Simulation summary

We ran optB88-vdW//rev-vdW-DF2 on the reaction SiICH2CHCH2* → CH2CHCH2* + SiI* on Ni/Si-terminated NiSi(111) (remark: not checked against measurements; the surface itself rearranges) and found that its ΔE of reaction with adsorbates at infinite separation is -0.68 eV.